First-principles data

alpha-quartz SiO₂, zirconium incorporated on the silicon sublattice paired with aluminum incorporated on the silicon sublattice
functional: HSE06
remark: the host may rearrange around Al_Si–Zr_Si(+1); shallow levels aren't counted
maximum stable defect charge q: 1 e

BiTeI [P21/m], interstitial Te
functional: r2SCAN+rVV10 with HSE06 band edges
remark: further charges may be stable
charge-state transition level (+/0) referenced to the VBM: 0.65 eV
charge-state transition level (+/0) under the CBM: 1.08 eV
charge-state transition level (0/2-) referenced to the VBM: 1.64 eV
charge-state transition level (0/2-) under the CBM: 0.08 eV

sillimanite (Al₂SiO₅) [Pnma, no. 62], fluorine incorporated on the oxygen sublattice, 4c site (0.0, 0.25, 0.52), most favorable growth conditions for this defect
functional: r2SCAN with HSE06 band edges
formation energy E_f of the defect with charge +1 for a Fermi level at the top of the valence band: -2.78 eV
formation energy E_f of the defect with charge 0 for a Fermi level at the top of the valence band: 2.96 eV
formation energy E_f of the defect with charge -1 for a Fermi level at the top of the valence band: 7.82 eV

KLaS₂ [R3̄m, no. 166], magnesium incorporated on the lanthanum sublattice
functional: r2SCAN+rVV10 with HSE06 band edges
PL FWHM (300 K, electron capture, initial charge 0): 0.56 eV